| Crystal | Case | Theory | Remark | Shortest H-C bond length between adsorbate and surface [Å] |
|---|---|---|---|---|
| atomic H adsorbed on 4H-SiC(0001), with one H on each top Si atom | coverage 1.02 per nm² | r2SCAN+rVV10 | at best metastable, as a reacted form is lower in r2SCAN+rVV10; a bond of the surface opens | 1.10 |